compound & space group & system & method & remark & substitution energy [eV] \\
\hline
SbTe$_{5}$ & P2/m & Sn incorporated on the Sb sublattice, 1/4 substitution & LDA & doubtful: it includes the strain energy of another functional's geometry & -0.27 \\
Pb$_{3}$Ga$_{3}$Ge$_{2}$SbO$_{14}$ & P321 & Sc incorporated on the Pb sublattice, 1/6 substitution & LDA & doubtful: it includes the strain energy of another functional's geometry & -3.74 \\
Mg$_{4}$Ir$_{2}$GeSi & P-6m2 & Al incorporated on the Ge sublattice, 1/4 substitution & HSE06 & - & -0.06 \\
Mg$_{3}$TiRh$_{4}$ & P4/mmm & Pt incorporated on the Rh sublattice, 1/16 substitution & r²SCAN & - & -0.83 \\